## Ba<sub>2</sub>Co<sub>2</sub>O<sub>5</sub> (I4<sub>1</sub>/amd)
DFT-r2SCAN results
remark: not an altermagnet
current spin polarization along the optimal direction: 0.00 %
maximum altermagnetic splitting ΔE<sub>max</sub>: 0.00 eV
avg. altermagnetic splitting ΔE<sub>avg</sub>: 0.000 eV

## NaCr<sub>3</sub>Se<sub>5</sub> (Cmcm)
DFT-r2SCAN results
current spin polarization along the optimal direction: 0.00 %
maximum altermagnetic splitting ΔE<sub>max</sub>: 0.00 eV
avg. altermagnetic splitting ΔE<sub>avg</sub>: 0.000 eV
altermagnetic (AM) stabilisation energy ΔE = min(E<sub>non</sub>-AM) − min(E<sub>AM</sub>): -30.5 meV per magnetic atom

## LiVO<sub>2</sub> (I4<sub>1</sub>/amd)
r2SCAN+U results
current spin polarization along the optimal direction: 0.00 %
maximum altermagnetic splitting ΔE<sub>max</sub>: 0.00 eV
avg. altermagnetic splitting ΔE<sub>avg</sub>: 0.000 eV
altermagnetic (AM) stabilisation energy ΔE = min(E<sub>non</sub>-AM) − min(E<sub>AM</sub>): -3.8 meV per magnetic atom

## Lu<sub>2</sub>CuO<sub>4</sub> (I4/mmm)
r2SCAN+U results
remark: not an altermagnet
current spin polarization along the optimal direction: 0.00 %
maximum altermagnetic splitting ΔE<sub>max</sub>: 0.00 eV
avg. altermagnetic splitting ΔE<sub>avg</sub>: 0.000 eV

## GdRuO<sub>4</sub> (Pc)
DFT-r2SCAN results
remark: not an altermagnet
current spin polarization along the optimal direction: 0.00 %
maximum altermagnetic splitting ΔE<sub>max</sub>: 0.00 eV
avg. altermagnetic splitting ΔE<sub>avg</sub>: 0.000 eV

## Y8MnFe4Sc2GaO24 (I41)
DFT-r2SCAN results
remark: not an altermagnet
current spin polarization along the optimal direction: 0.00 %
maximum altermagnetic splitting ΔE<sub>max</sub>: 0.00 eV
avg. altermagnetic splitting ΔE<sub>avg</sub>: 0.000 eV

## Ba<sub>2</sub>VO<sub>4</sub> (P2<sub>1</sub>/c)
r2SCAN+U results
remark: not an altermagnet
current spin polarization along the optimal direction: 0.00 %
maximum altermagnetic splitting ΔE<sub>max</sub>: 0.00 eV
avg. altermagnetic splitting ΔE<sub>avg</sub>: 0.000 eV

## SrMn2Co2Al2Ge2 (I4mm)
DFT-r2SCAN results
remark: not an altermagnet, but too close in energy to one to be ranked
current spin polarization along the optimal direction: 0.00 %
maximum altermagnetic splitting ΔE<sub>max</sub>: 0.00 eV
avg. altermagnetic splitting ΔE<sub>avg</sub>: 0.000 eV

## Cu<sub>6</sub>InO<sub>8</sub> (Fm-3m)
r2SCAN+U results
remark: not an altermagnet
current spin polarization along the optimal direction: 0.00 %
maximum altermagnetic splitting ΔE<sub>max</sub>: 0.00 eV
avg. altermagnetic splitting ΔE<sub>avg</sub>: 0.000 eV

## MgNi<sub>4</sub>O<sub>8</sub> (R-3m)
r2SCAN+U results
remark: not an altermagnet
current spin polarization along the optimal direction: 0.00 %
maximum altermagnetic splitting ΔE<sub>max</sub>: 0.00 eV
avg. altermagnetic splitting ΔE<sub>avg</sub>: 0.000 eV

## molybdenum(V) oxide (Pnna)
r2SCAN+U results
remark: not an altermagnet
current spin polarization along the optimal direction: 0.00 %
maximum altermagnetic splitting ΔE<sub>max</sub>: 0.00 eV
avg. altermagnetic splitting ΔE<sub>avg</sub>: 0.000 eV

## Ba<sub>4</sub>Mn<sub>2</sub>TaSbO<sub>11</sub>F (Cmc2<sub>1</sub>)
DFT-r2SCAN results
remark: not an altermagnet
current spin polarization along the optimal direction: 0.00 %
maximum altermagnetic splitting ΔE<sub>max</sub>: 0.00 eV
avg. altermagnetic splitting ΔE<sub>avg</sub>: 0.000 eV

## Y<sub>2</sub>MnNi<sub>2</sub> (Cmce)
DFT-r2SCAN results
remark: not an altermagnet
current spin polarization along the optimal direction: 0.00 %
maximum altermagnetic splitting ΔE<sub>max</sub>: 0.00 eV
avg. altermagnetic splitting ΔE<sub>avg</sub>: 0.000 eV

## GdAlO3 perovskite (Pnma)
DFT-r2SCAN results
remark: not an altermagnet
current spin polarization along the optimal direction: 0.00 %
maximum altermagnetic splitting ΔE<sub>max</sub>: 0.00 eV
avg. altermagnetic splitting ΔE<sub>avg</sub>: 0.000 eV

## AlV<sub>2</sub>O<sub>4</sub> (C2/m)
r2SCAN+U results
remark: not an altermagnet
current spin polarization along the optimal direction: 0.00 %
maximum altermagnetic splitting ΔE<sub>max</sub>: 0.00 eV
avg. altermagnetic splitting ΔE<sub>avg</sub>: 0.000 eV

## Mn<sub>4</sub>NiIrAs (P4/mmm)
DFT-r2SCAN results
current spin polarization along the optimal direction: 6 %
maximum altermagnetic splitting ΔE<sub>max</sub>: 1.37 eV
avg. altermagnetic splitting ΔE<sub>avg</sub>: 0.324 eV
altermagnetic (AM) stabilisation energy ΔE = min(E<sub>non</sub>-AM) − min(E<sub>AM</sub>): 5.8 meV per magnetic atom